Q: What does r²SCAN+rVV10 give for the reaction HF(g) → HF(surface, split or whole) on GaN(0001) (0.75 ML OH and 0.25 ML H$_2$O filling the Ga top sites) + 5.7 HF adsorbed per nm² (1.05 nm² slab cell) (remark: not checked against measurements; a rebuilt layer, which a real surface needn't reach; the polar slab has an unscreened field; the starting surface has a lower form)?
A: The mean reaction energy (from zero up to this coverage) is -1.33 eV and the mean reaction energy (from 3.8 per nm² up to this coverage) is -0.92 eV.